First-principles data

Er4Zr5Co2As4 (No. 127) | DFT-PBE | length of lattice vector a 12.65 Å | unit-cell parameter c 3.811 Å
L11 NiCu (No. 166), at p = 6 GPa | DFT-PBEsol | length of lattice vector a 2.448 Å | unit-cell parameter c 12.08 Å | mass density 9.717 g/cm3 | mean nearest-neighbor separation 2.448 Å | min. Cu–1NN distance 2.448 Å | longest Cu–neighbour distance in the first coordination sphere 2.459 Å
BiSb7Te12 (No. 160) | PBE+D3(BJ) | length of lattice vector a 8.573 Å | unit-cell parameter c 29.86 Å | mass density 6.795 g/cm3 | mean nearest-neighbor separation 3.031 Å | min. Bi–1NN distance 3.080 Å | longest Bi–neighbour distance in the first coordination sphere 3.190 Å
CuCo7 (P4/mmm), -0.5% biaxial strain in the (001) plane | DFT-PBE | length of lattice vector a 2.479 Å | unit-cell parameter c 14.28 Å | mass density 9.008 g/cm3 | mean nearest-neighbor separation 2.470 Å | min. Co–1NN distance 2.460 Å | longest Co–neighbour distance in the first coordination sphere 2.570 Å